When CoY$_3$Si$_5$ (P$\bar{6}$2m, hexagonal) is calculated with r²SCAN+rVV10 (remark: the magnetic order is undecided), the largest atomic moment is 1.01 μB, the magnetisation is 0.00 T, the size of the spin polarisation at Fermi level is 0.00 % and the lead of parallel spins over the best other order is -1 meV per magnetic atom.